Computed values

| compound | symmetry | case | functional | remark | result |
|---|---|---|---|---|---|
| rutile MoO2 | P42/mnm, No. 136 | (001) facet, 7.9 Å thin film | DFT (PBEsol) | doubtful: the cells may differ in a second way, such as a distortion that only some of them made, so their differences needn't come from the stated change | density of states within about 0.2 eV of the Fermi level 0.545 states/eV per atom; largest spin moment on one atom 0.000 μB |
| cubic ordered GaAs0.25P0.75 | P-43m, No. 215 | - | DFT (PBE) | - | highest zone-centre vibration of the computed cell 338.2 cm⁻¹; energy of mixing from GaP and GaAs in the F-43m structure 7.258 meV/atom |
| face-centered cubic Zr | - | neutral O interstitial, periodic cell with 27 atoms | DFT (PBEsol) | - | largest shift of a host atom 0.020 Å |
| zinc-blende Si0.5Ge0.5 | - | (110) facet, 3.9 Å layer with hydrogen surface passivation | optB88-vdW | - | ionization potential 5.26 eV |